| Compound | Symmetry | System | Functional | Remark | Result | expt. |
|---|---|---|---|---|---|---|
| Sr₂MoO₅ | C2/m | - | PBEsol | - | calculated largest E_g near the Fermi energy 2.508 eV; calculated energy gap between occupied and unoccupied states 2.508 eV | - |
| CuIn5S4Se4 | P-42m | - | DD-r²SCANH | - | calculated largest E_g near the Fermi energy 1.457 eV; calculated energy gap between occupied and unoccupied states 1.457 eV | CuIn5S4Se4 (phase not stated): band gap 1.3 eV (film, spray-pyrolysed) |
| RbIrPoO₆ | P312 | - | r2SCAN | - | calculated largest E_g near the Fermi energy 0.426 eV; calculated energy gap between occupied and unoccupied states 0.426 eV | - |
| TiI₂O₇ | Cmc2₁ | N-for-O substitution (site 1 of 4), site fraction 1/28 | HSE06 | doubtful | calculated largest E_g near the Fermi energy 1.439 eV | - |